1. ferroelectric LiNbO3 (R3c), Li-site Ni (Ni_{Li}), under the most favourable growth conditions for the dopant, Δμ_Ni = 0 eV and Δμ_Li = -2.46 eV relative to the elemental phases: r2SCAN with HSE06 band edges (remark: not checked against measurements) formation energy with Fermi level at valence band top (charge +3) -6.94 eV, formation energy with Fermi level at valence band top (charge +2) -5.14 eV, formation energy with Fermi level at valence band top (charge +1) -3.35 eV, formation energy with Fermi level at valence band top (charge 0) 1.38 eV, formation energy with Fermi level at valence band top (charge -1) 5.74 eV, formation energy with Fermi level in mid gap -0.84 eV
2. silyl-transfer reaction WOCl4 + SiHCl3 → WO(SiCl3)Cl3 + HCl in the gas phase: transition-state theory with Eckart tunneling on ωB97M-V//ωB97X-D3(BJ) (remark: not checked against measurements) log10 of the rate constant in cm³ molecule⁻¹ s⁻¹ (100 °C, high-pressure limit) -37.4, log10 of the rate constant in cm³ molecule⁻¹ s⁻¹ (200 °C, high-pressure limit) -32.7, log10 of the rate constant in cm³ molecule⁻¹ s⁻¹ (300 °C, high-pressure limit) -29.6, log10 of the rate constant in cm³ molecule⁻¹ s⁻¹ (400 °C, high-pressure limit) -27.4
3. a-Si3N4 with an areal density of 4.3 per nm² for NH2 and 4.3 per nm² for NH, reaction N-H* + Ru(EtCp)2 → N-Ru(EtCp)* + EtCpH (Ru(EtCp)2 = bis(ethylcyclopentadienyl)ruthenium) at a full inhibitor layer of HCOOH (bound by HCOOH + NH2* → CHO2* + NH3; 4.3 per nm²), less one molecule per cell,, slab cell with a surface area of 1.16 nm²: HSE06-D3(BJ)//r2SCAN+rVV10 (remark: not checked against measurements; an unconfirmed saddle; crowded by its periodic images; its edge-sharing tetrahedra may be unusually reactive; one patch of a glass that a learned potential made; the slab has a lower form) activation barrier (from the adsorbed state) 3.10 eV
4. solid Al(C11H22N3Si2)(Me)2 (C11H22N3Si2 has SMILES C[Si](C)(C)[N-]c1cccc(N[Si](C)(C)C)n1), P21/c molecular crystal with 4 formula units in the primitive unit cell: rev-vdW-DF2 (remark: this method missed its lab check on differences between like compounds; this functional's sublimation energies depend on the pseudopotentials) static sublimation energy (no vibrations) 119.7 kJ/mol, sublimation enthalpy at 298 K (estimated as the static energy minus 2RT) 114.8 kJ/mol, energy to separate the crystal into unrelaxed molecules 125.7 kJ/mol, energy change of a free molecule on relaxing from its shape in the crystal -5.9 kJ/mol
5. Ti at the Mo/TiN coincidence phase boundary, (110) plane of Mo against the N-terminated (111) plane of TiN, substituting on the most compressed Mo site, one solute atom per 0.98 nm², matched at 14:13 surface cells, rotated by 0.8°, TiN strained by 0.2% and -2.7%: DFT-r2SCAN (remark: not checked against measurements; an idealized interface, with no sites tried inside the TiN) segregation energy from a substitutional site in bulk Mo (negative if bound) -1.14 eV
6. non-polar orthorhombic (Pbcn) HfO2 with Ni on 6.25% of the cation sites and compensating vacancies on 3.12% of the O sites, stress-free, one quasi-random Hf30Ni2O62 cell: r2SCAN+rVV10 volume per cation site 35.82 Å³, net spin moment of the cell (from a start with parallel spins) 4 μB
7. Au (Fm-3m), In on Au's site: DFT-r2SCAN relaxation volume (216-site supercell) 3.1 Å³, distance from the defect atom to the nearest Au atom 2.93 Å, Bader charge of the In defect atom 0.98 e
8. gaseous Fe(iPr-amd), name: (N,N'-diisopropylacetamidinato)iron: ωB97M-V//ωB97X-D3(BJ) (remark: the quartet is spin-contaminated, so the true gap may differ much; a ground state's spin is unsure) electronic energy of the quartet relative to the sextet 0.00 eV
9. initially clean asymmetric-dimer Si(100)-p(2×2) with Cl added to a coverage of 5.1 × 10¹⁴ atoms/cm², recoil ejection of SiCl from the surface, 9.406 eV of recoil energy imparted along the outward normal to the entire SiCl moiety, attached via 3 Si–Si bonds with its Si lying 1.94 Å beneath the topmost atom, 1.18 nm² simulation cell, 0 K, single run: r2SCAN molecular dynamics largest displacement in the slab (as the SiCl comes clear) 1.05 Å
10. Ag atom dissolved interstitially in amorphous Ti42C17N41, atom relaxed after insertion at the largest voids, unweighted mean over sites: DFT-r2SCAN (remark: this method missed its lab check; a learned potential made the glass; the glass settled further at some sites; single hops understate the barrier to diffusion) barrier of the easiest single hop 1.14 eV, solution energy at the easiest hop's saddle (against bulk Ag) 2.61 eV
11. amorphous InGaZnO4, O atom (bonded to 2 In, 1 Ga and 1 Zn; 3.25 Å from the defect) at interstitial H (charge +1; as a hydroxyl; nearest metals Ga at 2.5 Å, Zn at 2.5 Å, Zn at 2.7 Å, Ga at 2.7 Å and Ga at 2.8 Å): HSE06 on r2SCAN geometries (remark: such values missed their lab check; a learned potential made the glass; includes a lasting rearrangement of the glass) quadrupole coupling C_Q of ¹⁷O -2.45 MHz
12. YAG (Y3Al5O12) (Ia-3d), interstitial P: r2SCAN with HSE06 band edges (remark: a lower state may be missing) zero phonon line (hole capture at charge -1) 4.17 eV, relaxation energy (hole capture at charge -1) 1.29 eV, mean phonon energy (hole capture at charge -1) 60 meV, lower bound on the Huang Rhys factor (hole capture at charge -1) 21.5, classical barrier to nonradiative capture (hole capture at charge -1) 1.61 eV, emission width at 300 K (hole capture at charge -1) 0.72 eV
13. ZnO (P63mc) with Hf on 6.25% of the Zn sites (2.6×10²¹ cm⁻³), periodic array of neutral dopants, at the undoped r2SCAN lattice, no spin-orbit coupling: LAK on r2SCAN geometries (remark: not checked against measurements) band velocity relative to the undoped band's (corrected for the array's band folding, at the Fermi surface) 0.97, spectral weight kept by the unfolded band (at the Fermi surface) 92 %, share of the band on Hf (at the Fermi surface) 3.7 %, share of the band on the replaced atom before doping (at the Fermi surface) 2.6 %
14. hydroxylated MgO(111) surface (13.1 bridging OH per nm²) after adsorption of 6.6 HF per nm², A = 0.92 nm² per surface cell: r2SCAN+rVV10 (remark: a rebuilt layer, which a real surface needn't reach; from a provisional projection) mean F-Mg ICOHP (added F bonded to 3 Mg) -1.25 eV, mean F-Mg bond order ICOBI (added F bonded to 3 Mg) 0.10
15. B-Ta2O5, Ta-site Ir (Ir_{Ta}): DFT-HSE06 distance from the Ir atom to its nearest neighbour, O (charge +4) 1.79 Å, displacement of the Ir atom from the lattice site (charge +4) 0.21 Å, distance from the Ir atom to its nearest neighbour, O (charge +3) 1.77 Å, displacement of the Ir atom from the lattice site (charge +3) 0.17 Å, distance from the Ir atom to its nearest neighbour, O (charge +2) 1.78 Å, displacement of the Ir atom from the lattice site (charge +2) 0.14 Å
16. a-In-Ga-O (cation ratio In:Ga = 3:1), nearest metal to an H on metal at an O vacancy holding two H (charge 0): LAK on r2SCAN geometries (remark: such values missed their lab check; a learned potential made the glass) size of the quadrupole coupling C_Q of ⁷¹Ga (mean over 6 sites where that is Ga) 21.7 MHz, size of the quadrupole coupling C_Q of ⁷¹Ga (lowest of 6 sites where that is Ga) 12.2 MHz, size of the quadrupole coupling C_Q of ⁷¹Ga (highest of 6 sites where that is Ga) 34.3 MHz, scatter (1σ) of the size of the quadrupole coupling C_Q of ⁷¹Ga (over 6 sites where that is Ga) 10.1 MHz
17. gaseous SeO2, name: selenium dioxide: binary-encounter-Bethe (BEB) theory on Hartree-Fock orbitals with an ωB97M-V threshold (remark: not checked against measurements) peak total electron-impact ionization cross section 5.82 Å², electron energy at the peak of the ionization cross section 90 eV
18. t-HfO2 (101) slab in vacuum (P42/nmc, 5 cation layers), hkl in the 3.6 × 3.6 × 5.2 Å cell setting, 1 NH3/45 Å² adsorbed on each face: LDA on r2SCAN+rVV10 geometries (remark: not checked against measurements; it may have no barrier to the lower form; sensitive to the arrangement of H; only metastable) magnitude of the difference between its faces' vacuum levels 0.00 eV
19. surface step CH3CHC(O)CHCHCCH* + O* → CH2CHC(O)CHCHCCH* + OH* on the (110) face of molybdenum: harmonic transition-state theory on rev-vdW-DF2 (remark: this method missed its lab check on barriers) log10 of the forward rate constant in s⁻¹ (200 °C, per site at unit coverages) -1.0, log10 of the forward rate constant in s⁻¹ (300 °C, per site at unit coverages) 1.4, log10 of the forward rate constant in s⁻¹ (400 °C, per site at unit coverages) 3.0, log10 of the backward rate constant in s⁻¹ (300 °C, per site at unit coverages) 6.1
20. bare Ru(0001), reaction Hf(NMe2)4 → C8H23HfN4* + H* (by C-H scission; Hf(NMe2)4 = tetrakis(dimethylamido)hafnium) at a full inhibitor layer of CF3COOH (bound by CF3COOH → C2O2F3* + ½ H2; 6.3 per nm²), 1.57 nm² cell: r2SCAN+rVV10 (remark: not checked against measurements; a higher saddle may lie on the way; other bonds change too; the adsorbed precursor is ionized, so this holds only at about one per cell; the inhibitors move aside, over an unknown barrier) activation barrier (from the adsorbed state) 2.83 eV
21. NiSi(010) (bare, space group Pnma, shortest axis b), reaction HfCl4 → HfCl3* + Cl* at a full inhibitor layer of (dimethylamino)trimethylsilane (bound by SiMe3(NMe2) → SiC5H14N* + ½ H2; 0.9 per nm²), slab cell with a surface area of 1.13 nm²: rev-vdW-DF2//r2SCAN+rVV10 (remark: not checked against measurements; the slab has a lower form) transition-state energy (relative to the separated reactants) -0.92 eV, activation barrier (from the adsorbed state) 0.47 eV, shift of the transition-state energy by the inhibitor (inhibited less uninhibited surface, each at its best site) 0.39 eV, reaction energy (from the separated reactants to the adsorbed products) -1.29 eV
22. aqueous [Co(N2H4)(H2O)5]²⁺, octahedral, quartet, ligand bound by 1 amine N; ligand, in any protonation state: hydrazine: ωB97M-V/SMD//B3LYP-D4 with no outer waters intrinsic atomic orbital charge on Co 1.42 e, intrinsic atomic orbital charge on the N2H4 ligand 0.20 e, mean intrinsic atomic orbital charge per water ligand 0.08 e, intrinsic atomic orbital charge on the most positive H 0.436 e, spin population on Co 2.79
23. gaseous BMe3(OH2), name: aquatrimethylboron: ωB97X-D3(BJ) B-C distance (center to ligand) 1.604 Å, B-O distance 1.926 Å, smallest C-B-C angle 117 degrees, largest C-B-C angle 118 degrees, smallest C-B-O angle 99 degrees, largest C-B-O angle 100 degrees
24. gas-phase dissociation ZrMeCl2⁺ → ZrMeCl⁺ + Cl: ωB97M-V//ωB97X-D3(BJ) (remark: not checked against measurements) dissociation energy at 0 K 4.71 eV